DFT results

Compound  Space group  Functional  Result
orthorhombic PdGeS  Pca2₁  derived from perturbation theory for the dielectric response (r2SCAN)  highest principal index of refraction 4.76; mean Born dynamical charge on Pd -1.80 e
thallium indium sulfide-II  -  derived from perturbation theory for the dielectric response (r2SCAN)  highest principal index of refraction 3.24; mean Born dynamical charge on In 4.05 e